DFT results

Calculations on a (110)-oriented zinc-blende mercury sulfide surface (slab thickness = 18.7 Å) with GGA-PBEsol yield a surface energy γ of 0.24 J/m².

Calculations on the (0001) surface of NbCo3 (P63/mmc) (6.2 Å film) with RPBE (remark: doubtful: it includes the strain energy of another functional's geometry) yield a surface energy γ of 2.44 J/m².

Calculations on a (110)-oriented Al2LiNaSe4 surface (#20) (slab thickness = 13.2 Å) with PBE+D3(BJ) (remark: doubtful: it includes the strain energy of another functional's geometry) yield a surface energy γ of 0.42 J/m².

Calculations on a (11-20)-oriented CuScTe2 surface (#156) (slab thickness = 4.2 Å) with GGA-PBE yield a surface energy γ of 0.27 J/m².

With GGA-PBEsol, we obtain for a (0001)-oriented Fe6LiGe4 surface (#166) (slab thickness = 19.2 Å) a surface energy γ of 1.76 J/m².

Calculations on a (101)-oriented surface of CdIn2Se4 (cadmium indium selenide) (#121) (slab thickness = 15.9 Å) with optB86b-vdW (remark: doubtful: it includes the strain energy of another functional's geometry) yield a surface energy γ of 0.57 J/m².

Calculations on the (001) surface of orthorhombic SrSnO3 (Pnma) (8.7 Å film) with rigid-ion Morse (force field) yield a surface energy γ of 1.70 J/m².

Calculations on a (11-20)-oriented AlY3N4 surface (#166) (slab thickness = 5.0 Å) with GGA-PBE (remark: doubtful: it includes the strain energy of another functional's geometry) yield a surface energy γ of 2.16 J/m².

Calculations on the (110) surface of fluorite-type SrCl2 (Fm-3m) (7.3 Å film) with SCAN (remark: doubtful: it includes the strain energy of another functional's geometry) yield a surface energy γ of 0.36 J/m².

With DFT-LDA, we obtain for the (11-20) surface of ScZnInO4 (R3m) (5.2 Å film) (remark: doubtful: it includes the strain energy of another functional's geometry) a surface energy γ of 1.35 J/m².

Calculations on a (001)-oriented surface of HfZrO4 (HZO) (#4) (slab thickness = 10.5 Å) with SevenNet-l3i5 (machine-learned potential) yield a surface energy γ of 2.17 J/m².

With r²SCAN, we obtain for a (100)-oriented MoVC surface (#119) (slab thickness = 4.2 Å) a surface energy γ of 2.13 J/m².